First-principles data

HSE run on MnCoAl (P4/nmm) (remark: doubtful) finished: bulk modulus = 76 GPa
GGA-PBEsol run on LiMgLaPd2 (I-4m2) finished: bulk modulus = 68 GPa